According to BEEF-vdW, Co₃PdNi₄ in C2/m, no. 12 (10 GPa) has a magnetic moment of 1.0 μB per atom.
At the r2SCAN+rVV10 level, TaPtS₂Se₂ in P2/m, no. 10 (2 GPa) shows a density of states within about 0.2 eV of the Fermi level of 0.523 states/eV per atom.
According to DFT (PBEsol), Ag₂As₂S₇ in C2/m, no. 12 has a formation energy of 0.2 eV per atom.
According to DFT-LDA, NbMoC₂ in P6̄m2, no. 187 has a density of states within about 0.2 eV of the Fermi level of 0.515 states/eV per atom and a mean Fermi velocity of 3.592 10⁵ m/s.
At the DFT (r2SCAN) level, S in C2/c shows a hole mass (harmonic mean over directions) of 0.615 m_e.
At the hybrid DFT (HSE06) level, HfPt₂Se₅Te in P3m1, no. 156 ((0001) plane strained biaxially by -0.75%) (remark: doubtful: the average over energy may be far from the value at the Fermi level itself, and can even change the other way) shows a density of states within about 0.2 eV of the Fermi level of 0.066 states/eV per atom.
At the DFT (PBEsol) level, SbNiF6 in R-3 shows a calculated band gap of 0.0 eV.
According to WC, Mg₃HgZn₂S₆ in P1, no. 1 (P1 configuration, 50% heteroatomic pairs) (remark: doubtful: it includes the strain energy of another functional's geometry) has a formation energy of -1.1 eV per atom.
According to AM05, MnFeNi₄Ga₂ in P4/mmm, no. 123 (+3% [001] uniaxial strain, lateral dimensions fixed) has a magnetic moment of 1.0 μB per atom.
According to v2-sregTM, Co₃Ag₂Cu₂ in I4mm, no. 107 has a calculated band gap of 0.0 eV.
At the rev-vdW-DF2 level, TlBiS in C2/m, no. 12 shows a density of states within about 0.2 eV of the Fermi level of 0.434 states/eV per atom.
According to SevenNet-l3i5 (machine-learned potential), Sc₆O in P3̄1m, no. 162 ((0001) plane strained biaxially by -2.4%) has a volume of 20 Å³ per atom.
At the DFT (r2SCAN) level, BaBiSe2F in P4/nmm shows a calculated band gap of 0.9 eV.
At the DD-r2SCANH level, Cs₂PdHg₂Cl₈ in C2/m, no. 12 shows a calculated smallest direct gap of 4.904 eV.
According to DFT (PBEsol), a 2D slab of As₄S₃Te₃ (in-plane ε_xx = ε_yy = -3%) (remark: doubtful) has an ionization energy of 5.7 eV.
At the rSCAN level, Cs₂KCoC₆N₆ in Fm3̄m, no. 225 (remark: doubtful) shows a hole mass (harmonic mean over directions) of 6.701 m_e.
According to DFT (PBEsol), Ag6Pd in R-3 has a density of states within about 0.2 eV of the Fermi level of 0.289 states/eV per atom, a shear modulus (Hill average) of 38.79 GPa, a Young's modulus (Hill average) of 105.8 GPa, an elastic constant C11 of 196.6 GPa, an elastic constant C12 of 105.3 GPa and an elastic constant C13 of 88.78 GPa.
According to DFT (PBEsol), NbRu₅CoAl₅ in I4̄m2, no. 119 has a volume of 13 Å³ per atom.
According to r2SCAN+D3(BJ)-ATM, C₂H₆S₂ in P2₁2₁2₁, no. 19 (+4.5% shear deformation between [100] and [010]) has a hole mass (harmonic mean over directions) of 3.743 m_e.
At the MACE-MPA-0 (machine-learned potential) level, CuZrPO₅ in C2/c, no. 15 (remark: without LO-TO splitting) shows a highest zone-center phonon of 1031 cm⁻¹.
At the PET-OMat-S (machine-learned potential) level, VCrCo₆ in P6̄m2, no. 187 (remark: without LO-TO splitting) shows a highest zone-center phonon of 306 cm⁻¹.
At the SevenNet-l3i5 (machine-learned potential) level, WRh₄ in I4/m, no. 87 shows a lowest optical phonon at the zone centre (negative if imaginary) of 105.5 cm⁻¹.
According to WC, Zr₄AuHgC₂ in P6̄m2, no. 187 (remark: doubtful: it includes the strain energy of another functional's geometry) has a formation energy of -0.7 eV per atom.
According to SCAN, Hg₂CaGe in Fm3̄m, no. 225 (remark: doubtful: it includes the strain energy of another functional's geometry) has a formation energy of -0.3 eV per atom.